Calculated properties

| Crystal | Space group | measured | Theory | Result |
|---|---|---|---|---|
| Li4Al3Ge3O12I sodalite | - | - | r2SCAN shifted to the HSE06 gap | refractive index at long wavelengths 1.64; electronic permittivity 2.67; refractive index at 589 nm 1.66; Abbe number 43; onset of direct absorption at 1 per μm 4.67 eV; calculated onset above band gap 0.04 eV |
| C9H12ClN3O4 | #2 | - | r2SCAN+rVV10 shifted to the HSE06 gap | refractive index at long wavelengths 1.83; electronic permittivity 3.35; refractive index at 589 nm 1.92; birefringence at long wavelengths 0.500; birefringence at 589 nm 0.647; Abbe number 10 |
| Cs2NpNb3O12 | #166 | - | r2SCAN shifted to the HSE06 gap+SOC | refractive index at long wavelengths 2.14; electronic permittivity 4.57; refractive index at 589 nm 2.24; birefringence at long wavelengths 0.051; birefringence at 589 nm 0.042; onset of direct absorption at 1 per μm 2.69 eV |
| C3H2N2O3 | #14 | - | r2SCAN+rVV10 shifted to the HSE06 gap | refractive index at long wavelengths 1.68; electronic permittivity 2.81; refractive index at 589 nm 1.71; birefringence at long wavelengths 0.203; birefringence at 589 nm 0.222; Abbe number 30 |
| MgGa2Te4 | #97 | - | r2SCAN+rVV10 shifted to the HSE06 gap | refractive index at long wavelengths 3.60; electronic permittivity 12.9; refractive index at 589 nm 4.28; birefringence at long wavelengths 0.363; birefringence at 589 nm 1.258; onset of direct absorption at 1 per μm 0.63 eV |
| BiMoO4F | C2/m | - | r2SCAN shifted to the HSE06 gap | refractive index at long wavelengths 1.97; electronic permittivity 3.89; refractive index at 589 nm 2.03; birefringence at long wavelengths 0.008; birefringence at 589 nm 0.011; Abbe number 25 |
| InSn2SbSe5 | Cmc21 | - | r2SCAN+rVV10 shifted to the HSE06 gap | refractive index at long wavelengths 3.77; electronic permittivity 14.2; refractive index at 589 nm 5.20; birefringence at long wavelengths 0.354; birefringence at 589 nm 1.269; onset of direct absorption at 1 per μm 1.38 eV |
| YBiV2O8 | I-4m2 | - | r2SCAN shifted to the HSE06 gap | refractive index at long wavelengths 2.16; electronic permittivity 4.68; refractive index at 589 nm 2.24; birefringence at long wavelengths 0.199; birefringence at 589 nm 0.223; Abbe number 22 |
| Ge2ON2 | #36 | Ge2ON2 (phase not stated): refractive index 1.8 (film, GeO2 layer nitrided by long ammonia anneal) | r2SCAN shifted to the HSE06 gap | refractive index at long wavelengths 1.94; electronic permittivity 3.78; refractive index at 589 nm 1.98; birefringence at long wavelengths 0.089; birefringence at 589 nm 0.092; Abbe number 37 |
| Na2SrPuBr8 | #10 | - | r2SCAN+rVV10 shifted to the HSE06 gap | refractive index at long wavelengths 1.89; electronic permittivity 3.57; refractive index at 589 nm 2.05; birefringence at long wavelengths 0.046; birefringence at 589 nm 0.078; onset of direct absorption at 1 per μm 1.38 eV |
| Cs2SrCd2S4 | #12 | - | r2SCAN+rVV10 shifted to the HSE06 gap | refractive index at long wavelengths 2.09; electronic permittivity 4.37; refractive index at 589 nm 2.18; birefringence at long wavelengths 0.060; birefringence at 589 nm 0.068; Abbe number 15 |
| TlCaBiCl6 | #163 | - | r2SCAN+rVV10 shifted to the HSE06 gap | refractive index at long wavelengths 1.89; electronic permittivity 3.59; refractive index at 589 nm 1.95; birefringence at long wavelengths 0.019; birefringence at 589 nm 0.019; Abbe number 21 |